Simulation summary

Q: What does r2SCAN-D4//PBE0-D3(BJ) give for the gas-phase reaction SbMe2(NiPr2) → SbMe2 + NiPr2 (remark: not checked against measurements)?
A: The DH_298 (bond dissociation enthalpy) is 188.2 kJ/mol.

Q: What does r2SCAN-D4//PBE0-D3(BJ) give for the gas-phase reaction TeMeF → TeMe + F (remark: spin-orbit coupling is treated only roughly)?
A: The DH_298 (bond dissociation enthalpy) is 346.9 kJ/mol.

Task: estimate the PBE0-D3(BJ) result for the gas-phase reaction ZrF4(C2H4) → ZrF4 + C2H4 (remark: not checked against measurements).
Answer: DH_298 (bond dissociation enthalpy) 28.1 kJ/mol and entropy change of the reaction at 298 K and 1 bar 117 J/(mol K)

Task: estimate the CCSD(T)//PBE0-D3(BJ) result for the gas-phase reaction BMe2(OPh) → BMe2 + OPh (remark: not checked against measurements).
Answer: DH_298 (bond dissociation enthalpy) 496.1 kJ/mol

Task: estimate the ωB97M-V//PBE0-D3(BJ) result for the gas-phase reaction SnF4(NH2Me) → SnF4 + MeNH2 (remark: not checked against measurements).
Answer: DH_298 (bond dissociation enthalpy) 130.7 kJ/mol, free energy change ΔG for the reaction at 298 K, 1 bar 86 kJ/mol, free energy change ΔG for the reaction at 500 K, 1 bar 55 kJ/mol and free energy change ΔG for the reaction at 700 K, 1 bar 23 kJ/mol

Task: estimate the CCSD(T)//PBE0-D3(BJ) result for the gas-phase reaction AsCl2(NEt2) → AsCl2 + NEt2 (remark: not checked against measurements).
Answer: DH_298 (bond dissociation enthalpy) 252.8 kJ/mol

Task: estimate the ωB97M-V//PBE0-D3(BJ) result for the gas-phase reaction SiBr2 → SiBr + Br.
Answer: DH_298 (bond dissociation enthalpy) 359.3 kJ/mol, free energy change ΔG for the reaction at 298 K, 1 bar 324 kJ/mol, free energy change ΔG for the reaction at 500 K, 1 bar 300 kJ/mol and free energy change ΔG for the reaction at 700 K, 1 bar 275 kJ/mol

Q: What does ωB97M(2)//PBE0-D3(BJ) give for the gas-phase reaction SnMe3(SMe) → SnMe3 + SMe (remark: not checked against measurements)?
A: The DH_298 (bond dissociation enthalpy) is 303.3 kJ/mol.

Q: What does CCSD(T)//PBE0-D3(BJ) give for the gas-phase reaction SiCl3(NEtMe) → SiCl2(NEtMe) + Cl?
A: The DH_298 (bond dissociation enthalpy) is 457.6 kJ/mol.

Task: estimate the ωB97M(2)//PBE0-D3(BJ) result for the gas-phase reaction CoCp(CO)(PF3) → CoCp(PF3) + CO (remark: this method missed its lab check; far from the other functionals).
Answer: DH_298 (bond dissociation enthalpy) 314.2 kJ/mol

Q: What does PBE0-D3(BJ) give for the gas-phase reaction FeF2 → FeF + F (remark: a ground state's spin is unsure)?
A: The DH_298 (bond dissociation enthalpy) is 542.4 kJ/mol and the entropy change of the reaction at 298 K and 1 bar is 132 J/(mol K).

Q: What does ωB97M-V//PBE0-D3(BJ) give for the gas-phase reaction YI → Y + I (remark: not checked against measurements)?
A: The DH_298 (bond dissociation enthalpy) is 342.3 kJ/mol, the free energy change ΔG for the reaction at 298 K, 1 bar is 314 kJ/mol, the free energy change ΔG for the reaction at 500 K, 1 bar is 294 kJ/mol and the free energy change ΔG for the reaction at 700 K, 1 bar is 273 kJ/mol.